{"compound": "MgCu4P2", "space_group": "R-3m", "method": "DFT (r2SCAN)", "unit-cell parameter a [Å]": 3.965, "c [Å]": 21.04, "calculated density [g/cm³]": 5.922, "average nearest-neighbor distance ⟨dNN⟩ [Å]": 2.387, "shortest Mg nearest-neighbour distance [Å]": 2.821, "distance from Mg to its farthest first-shell neighbor [Å]": 3.017}
{"compound": "B20 manganese monosilicide", "system": "+1.5% [001] uniaxial strain, lateral dimensions fixed", "method": "DFT-PBEsol", "mean density of states in a window of roughly ±0.2 eV centred on EF [states/eV per atom]": 0.679, "spin polarization around the Fermi energy [%]": -39.31, "maximum local spin moment [Bohr magnetons]": 0.963, "strain-induced change in total energy [meV atom⁻¹]": 2.968, "uniaxial stress σ (positive in tension) [GPa]": 5.892, "measured": "unstrained MnSi (cubic B20, P213): ordered moment = 0.4 μB (for Mn, helimagnetic ordered state)"}